We ran SOGGA on AgAsSe (space group Pnma, no. 62) and found that its E_f is 0.02 eV per atom.
When Fe₉Sn₂Si (space group Immm, no. 71) is calculated with MACE-MPA-0 (machine-learned potential), the E_f is -0.04 eV per atom.
We ran HSE06 hybrid DFT on TiGeAs (space group P4/nmm) (remark: doubtful: it includes the strain energy of another functional's geometry) and found that its E_f is -0.60 eV per atom.
We ran optB88-vdW on Zr₃NiN (space group Cmcm, no. 63) (remark: doubtful: it includes the strain energy of another functional's geometry) and found that its E_f is -1.08 eV per atom.
When In₂NSb (space group R3m, no. 160) is calculated with PET-MAD-S 1.6 (machine-learned potential), the E_f is 0.10 eV per atom.
When ordered In₀.₄Ga₀.₄Al₀.₂As₀.₄P₀.₆ (space group Cm, no. 8) is calculated with r2SCAN meta-GGA, the E_f is -0.48 eV per atom.
We ran r2SCAN meta-GGA on KLiSn2Br6 (space group R3) and found that its E_f is -1.32 eV per atom.
When Hf₂RhAu (space group P4/mmm, no. 123) is calculated with WC (remark: doubtful: it includes the strain energy of another functional's geometry), the E_f is -0.65 eV per atom.
We ran SevenNet-l3i5 (machine-learned potential) on CaTeF₆ (space group C2/m, no. 12) and found that its E_f is -2.81 eV per atom.
When hexagonal ZrO is calculated with MACE-MPA-0 (machine-learned potential), the E_f is -2.46 eV per atom.
We ran DFT-LDA on Hf₂Mo (space group I4/mmm, no. 139) and found that its E_f is -0.04 eV per atom.
When NaTaN₂ (space group I4̄2d, no. 122) is calculated with DFT-LDA (remark: doubtful: it includes the strain energy of another functional's geometry), the E_f is -1.10 eV per atom.